compound  symmetry  system  method  remark  result
antifluorite lithium telluride  -  -  PET-MAD-S 1.6 (machine-learned potential)  without LO-TO splitting  highest phonon wavenumber at q = 0 (without LO–TO splitting) 290 cm-1
ScTeCl  -  freestanding sheet, uniaxial strain εxx = +1%, x ∥ shortest lattice vector  PW91  -  ionization potential (IP) 6.99 eV
TiW4 intermetallic  R-3m, #166  -  SCAN  -  density of electronic states g(E) within roughly 0.2 eV on either side of the Fermi level 0.440 states/eV per atom
Pb2SnTiO6  P4mm  -  GW (G0W0@PBE)  -  calculated electronic band gap 3.26 eV
Au4InBi intermetallic  R3, #146  +3% strain along the [0001] axis, no transverse cell relaxation  DFT (PBEsol)  -  uniaxial stress (tension positive) 3.205 GPa
CoBi2GeO6  R3  -0.75% biaxial strain in the (0001) plane  LDA+U  -  net magnetization 0.30 μB/atom
ordered Hf1.5Zr0.5N  Cc, #9  -  DFT (PBE)  -  lattice constant a 6.509 Å; unit-cell edge length b 10.98 Å; c-axis length 6.175 Å; D_calc 11.60 g/cm^3; average nearest-neighbor distance 2.242 Å; conventional unit cell angle β 121.8 degrees
niobium tungsten telluride (NbW3Te8)  Pmm2, #25  -  r2SCAN+rVV10  -  density of electronic states g(E) within roughly 0.4 eV on either side of the Fermi level 0.320 states/eV per atom